Simulation summary

## *CHCHCHC + *O → *CCHCHC + *OH on Rh(100)
r2SCAN+rVV10//rev-vdW-DF2 results
remark: not checked against measurements
ΔE of reaction with adsorbates at infinite separation: -0.49 eV